Q: What does ωB97M-V//r2SCAN+rVV10 give for an inhibitor layer of (tert-butyl)(dimethylamino)dimethylsilane (bound by SiMe2(tBu)(NMe2) + H* → SiC6H15* + C2H7N) on a-SiO2 (4.1 OH/nm²) (1.45 nm² cell) (remark: r2SCAN+rVV10 missed its lab check on layers' densities and losses; one patch of a glass that a learned potential made; the slab has a lower form)?
A: The stepwise reaction energy per added molecule for a coverage increase from 0 to 0.7 molecules/nm² is -1.20 eV, the stepwise reaction energy per added molecule for a coverage increase from 0.7 to 1.4 molecules/nm² is -1.10 eV, the stepwise reaction energy per added molecule for a coverage increase from 1.4 to 2.1 molecules/nm² is -0.86 eV and the stepwise reaction energy per added molecule for a coverage increase from 2.1 to 2.8 molecules/nm² is -0.36 eV.